Task: estimate the r2SCAN+rVV10 result for Bi18GdSb5Se36 (Pm, No. 6).
Answer: density ρ 6.99 g/cm3 and decomposition energy (negative if stable) 26 meV atom⁻¹

Experiment gives MgAl2O4 (Fd-3m) a cohesive energy of 6.101 eV per atom. Experiment gives MgAl2O4 (spinel, Fd-3m) a density of 3.58 g/cm³.
Task: estimate the r2SCAN meta-GGA result for MgAl2O4 (magnesium aluminum oxide) (I41/amd, No. 141).
Answer: density ρ 3.64 g/cm3, decomposition energy (negative if stable) 88 meV atom⁻¹ and cohesive energy Ec 6.06 eV per atom

Q: What does r2SCAN meta-GGA give for Au3N8PdRe4 (P63/mmc, No. 194)?
A: The density ρ is 13.95 g/cm3, the decomposition energy (negative if stable) is 0 meV atom⁻¹, the cohesive energy Ec is 5.25 eV per atom and the density of states at the Fermi level is 0.18 per eV per atom.

Task: estimate the r2SCAN meta-GGA result for Fe6Ta6W (R-3m, No. 166).
Answer: density ρ 13.96 g/cm3, decomposition energy (negative if stable) 2 meV atom⁻¹, cohesive energy Ec 6.53 eV per atom and density of states at the Fermi level 0.56 per eV per atom

As measured, AlO(OH) (diaspore, Pnma) has a density of 3.4 g/cm³.
Q: What does r2SCAN meta-GGA give for AlO(OH) (aluminium oxyhydroxide) (I4/m, No. 87)?
A: The density ρ is 2.83 g/cm3, the decomposition energy (negative if stable) is 70 meV atom⁻¹ and the cohesive energy Ec is 5.33 eV per atom.

Experimentally, TiO2 (I41/amd) has a density of 3.89 g/cm³ (anatase) and a cohesive energy of 6.5625 eV per atom (anatase, 0 K).
Task: estimate the r2SCAN meta-GGA result for anatase titania.
Answer: density ρ 3.88 g/cm3 and cohesive energy Ec 6.78 eV per atom

Q: What does r2SCAN meta-GGA give for CsO3Pa (Pm-3m, No. 221)?
A: The density ρ is 7.87 g/cm3, the decomposition energy (negative if stable) is 5 meV atom⁻¹ and the cohesive energy Ec is 6.41 eV per atom.

Q: What does r2SCAN+rVV10 give for SbTe2 (P-3m1, No. 164)?
A: The density ρ is 6.56 g/cm3, the cohesive energy Ec is 2.64 eV per atom and the density of states at the Fermi level is 0.678 per eV per atom.

Q: What does r2SCAN meta-GGA give for As6CoPd2 (Pbca, No. 61)?
A: The density ρ is 7.69 g/cm3, the decomposition energy (negative if stable) is 45 meV atom⁻¹, the cohesive energy Ec is 3.63 eV per atom and the density of states at the Fermi level is 0.37 per eV per atom.

Task: estimate the r2SCAN+rVV10 result for AgClKRbSe (Cmc21, No. 36).
Answer: density ρ 3.78 g/cm3, decomposition energy (negative if stable) 38 meV atom⁻¹ and cohesive energy Ec 3.13 eV per atom

Measurements on SiO2 (amorphous, fused quartz fiber) find a density of 2.2 g/cm³. Measurements on SiO2 (α-quartz, P3121) find a cohesive energy of 6.41 eV per atom.
Task: estimate the r2SCAN meta-GGA result for FER-type zeolite silicon dioxide (Immm, No. 71).
Answer: density ρ 1.77 g/cm3, decomposition energy (negative if stable) 19 meV atom⁻¹ and cohesive energy Ec 6.45 eV per atom

Task: estimate the r2SCAN meta-GGA result for Al4Co (Cmmm, No. 65).
Answer: density ρ 3.71 g/cm3, decomposition energy (negative if stable) 72 meV atom⁻¹, cohesive energy Ec 4.05 eV per atom and density of states at the Fermi level 0.20 per eV per atom

Task: estimate the r2SCAN meta-GGA result for LaMoN3 (C2/c, No. 15).
Answer: density ρ 5.63 g/cm3, decomposition energy (negative if stable) -9 meV atom⁻¹ and cohesive energy Ec 5.88 eV per atom

Q: What does r2SCAN meta-GGA give for LiMnSe2 (I-42d, No. 122)?
A: The density ρ is 3.83 g/cm3, the decomposition energy (negative if stable) is 117 meV atom⁻¹, the cohesive energy Ec is 3.37 eV per atom and the density of states at the Fermi level is 0.37 per eV per atom.

Task: estimate the r2SCAN meta-GGA result for Mg2SbN3 (C2/c).
Answer: density ρ 5.53 g/cm3, decomposition energy (negative if stable) 36 meV atom⁻¹ and cohesive energy Ec 3.89 eV per atom

Measurements on Zn2Ti3O8 (P4332) find a density of 4.52 g/cm³ (ordered spinel, X-ray density).
Q: What does r2SCAN+U give for Zn2Ti3O8 (P4332)?
A: The density ρ is 4.54 g/cm3 and the decomposition energy (negative if stable) is -13 meV atom⁻¹.

Task: estimate the r2SCAN meta-GGA result for Co5GeMnSi (Pmmn, No. 59).
Answer: density ρ 8.37 g/cm3, decomposition energy (negative if stable) 10 meV atom⁻¹, cohesive energy Ec 4.69 eV per atom and density of states at the Fermi level 0.28 per eV per atom

Task: estimate the r2SCAN+rVV10 result for Ta4Bi (I4/mmm).
Answer: density ρ 14.76 g/cm3, cohesive energy Ec 7.15 eV per atom and density of states at the Fermi level 0.779 per eV per atom

Q: What does r2SCAN+rVV10 give for Cu3PS3Se (Pmn21, No. 31)?
A: The density ρ is 4.67 g/cm3, the decomposition energy (negative if stable) is 13 meV atom⁻¹ and the cohesive energy Ec is 3.80 eV per atom.

Task: estimate the r2SCAN+U result for Fe2(SeO4)3 (iron(III) selenate) (R-3, No. 148).
Answer: density ρ 3.69 g/cm3 and decomposition energy (negative if stable) -50 meV atom⁻¹

In the lab, LiCoO2 (R-3m) shows a density of 5.1 g/cm³ (layered, theoretical density).
Q: What does r2SCAN+U give for layered LCO?
A: The density ρ is 5.10 g/cm3 and the decomposition energy (negative if stable) is -58 meV atom⁻¹.

Task: estimate the r2SCAN meta-GGA result for Ti13C12 (R-3).
Answer: density ρ 4.82 g/cm3, decomposition energy (negative if stable) 8 meV atom⁻¹, cohesive energy Ec 7.07 eV per atom and density of states at the Fermi level 0.20 per eV per atom

Task: estimate the r2SCAN+rVV10 result for As14In19Te7 (P31m, No. 157).
Answer: density ρ 5.63 g/cm3, decomposition energy (negative if stable) 23 meV atom⁻¹, cohesive energy Ec 3.12 eV per atom and density of states at the Fermi level 0.13 per eV per atom

Task: estimate the r2SCAN meta-GGA result for B5C3N4 (R-3m, No. 166).
Answer: density ρ 2.10 g/cm3, decomposition energy (negative if stable) 84 meV atom⁻¹ and cohesive energy Ec 6.93 eV per atom

Task: estimate the r2SCAN+rVV10 result for half-Heusler LiMgSb (F-43m, No. 216).
Answer: density ρ 3.55 g/cm3, decomposition energy (negative if stable) 213 meV atom⁻¹ and cohesive energy Ec 2.55 eV per atom

Task: estimate the r2SCAN meta-GGA result for Ir4Sc5Si10 (P4/mbm, No. 127).
Answer: density ρ 6.80 g/cm3, decomposition energy (negative if stable) -10 meV atom⁻¹, cohesive energy Ec 5.91 eV per atom and density of states at the Fermi level 0.37 per eV per atom

Q: What does r2SCAN+rVV10 give for Cd14Se16Sn (Cm, No. 8)?
A: The density ρ is 5.58 g/cm3, the decomposition energy (negative if stable) is 28 meV atom⁻¹ and the cohesive energy Ec is 2.78 eV per atom.

Task: estimate the r2SCAN meta-GGA result for Al4C7Hf2Si2 (R-3m, No. 166).
Answer: density ρ 5.86 g/cm3, decomposition energy (negative if stable) 65 meV atom⁻¹, cohesive energy Ec 6.40 eV per atom and density of states at the Fermi level 0.14 per eV per atom

Q: What does r2SCAN meta-GGA give for K4Mn15Se21 (C2/m, No. 12)?
A: The density ρ is 4.84 g/cm3, the decomposition energy (negative if stable) is 44 meV atom⁻¹, the cohesive energy Ec is 3.55 eV per atom and the density of states at the Fermi level is 0.37 per eV per atom.

Q: What does r2SCAN meta-GGA give for AsSc2 (I4/mmm, No. 139)?
A: The density ρ is 4.57 g/cm3, the decomposition energy (negative if stable) is 33 meV atom⁻¹, the cohesive energy Ec is 4.72 eV per atom and the density of states at the Fermi level is 0.85 per eV per atom.

Measurements on InSbO4 (monoclinic) find a density of 6.89 g/cm³.
Q: What does r2SCAN meta-GGA give for InSbO4 (indium antimonate) (I41md, No. 109)?
A: The density ρ is 6.77 g/cm3, the decomposition energy (negative if stable) is 38 meV atom⁻¹ and the cohesive energy Ec is 4.37 eV per atom.

Q: What does r2SCAN meta-GGA give for Fe3NiZr2 (P-43m, No. 215)?
A: The density ρ is 7.72 g/cm3, the decomposition energy (negative if stable) is 50 meV atom⁻¹, the cohesive energy Ec is 5.22 eV per atom and the density of states at the Fermi level is 0.86 per eV per atom.